Computed values

formula  space group  system  theory  remark  result
gallium nitride (GaN)  P6$_{3}$mc, no. 186  Ca_Ga at the perfect basal screw dislocation, Burgers vector 1/3⟨11-20⟩, line along ⟨11-20⟩, core structure: shuffle set, in the middle of a six-membered ring, one defect per 12.7 Å of line  HSE06 on r²SCAN geometries  the same calculation in r2SCAN missed its lab check in Si  binding energy to the dislocation in charge state -1 (positive = attractive) 1.76 eV; binding energy to the dislocation in charge state 0 (positive = attractive) 1.99 eV
amorphous In-Zn mixed oxide with a molar In-to-Zn ratio of 5:1  -  O atom (bonded to 3 In; 3.98 Å from the defect) at interstitial H (charge -1; as a hydroxyl; nearest metals Zn at 2.5 Å, In at 2.6 Å, In at 2.6 Å, In at 2.7 Å and In at 3.1 Å)  LAK on r²SCAN geometries  such values missed their lab check; a learned potential made the glass; it may ionize in a larger cell; metals trap two of the electrons, and in HSE06 such forms are almost never as stable as charge +1; includes a lasting rearrangement of the glass  ¹⁷O quadrupolar coupling constant C_Q 4.91 MHz